We ran r2SCAN+rVV10 on La2O5Te2Zr2 (I4/mmm) and found that its 11 component of the elastic stiffness tensor in Voigt notation is 185 GPa, its 12 component of the elastic stiffness tensor in Voigt notation is 51.9 GPa, its 13 component of the elastic stiffness tensor in Voigt notation is 43.2 GPa, its 33 component of the elastic stiffness tensor in Voigt notation is 48.6 GPa, its 44 component of the elastic stiffness tensor in Voigt notation is 30.5 GPa and its 66 component of the elastic stiffness tensor in Voigt notation is 83.9 GPa.
We ran r²SCAN on Ga2Pd5Sn (I4/mcm) and found that its Vzz(Ga) is 2.31 ×10²¹ V/m², its asymmetry parameter of the electric field gradient at Ga is 0.63, its absolute value of eQV_zz/h at the gallium nucleus is 9.55 MHz, its highest NQR transition frequency for Ga is 5.08 MHz, its Vzz(Sn) is -3.34 ×10²¹ V/m² and its asymmetry parameter of the electric field gradient at Sn is 0.00.
When Au2BaSb2Sc (P-3m1) is calculated with r2SCAN+rVV10, the Sb 5s orbital occupancy per atom is 1.7, the normalized first moment of the occupied Sb 5s projected density of states about EF is -10.24 eV, the Sb 5p orbital occupancy per atom is 4.2 and the normalized first moment of the occupied Sb 5p projected density of states about EF is -3.59 eV.
When F6Hg2MoTl (Immm) is calculated with r2SCAN+U, the hole effective mass along the a axis is 1.7 mₑ, the hole effective mass along c is 3.5 mₑ and the hole effective mass along b is 4.6 mₑ.
When Sc2HfGa (P4/mmm) is calculated with r²SCAN, the unscreened Drude plasma frequency ħω_p is 3.85 eV, the unscreened plasma energy (minimum over polarisation directions) is 2.72 eV, the lowest bulk plasmon energy is 7.26 eV, the −Re(ε)/Im(ε) at a wavelength of 633 nm is 0.17, the solar energy absorption of an opaque layer is 43 % and the visible light transmittance of a 10 nm film is 28 %.
We ran r²SCAN on CaMnPdGe2 (I-4m2) and found that its bulk modulus B is 86 GPa.
We ran r²SCAN on Fe2Ga9La3 (Immm) and found that its mean Bader charge on lanthanum atoms is 1.36 e, its mean Bader charge on iron atoms is -0.06 e and its mean Bader charge on gallium atoms is -0.44 e.
We ran HSE06 on C2LiO6Sc (R-3) and found that its theoretical smallest valence-to-conduction band separation at the same k-point is 6.18 eV and its theoretical fundamental gap including spin–orbit effects is 6.00 eV.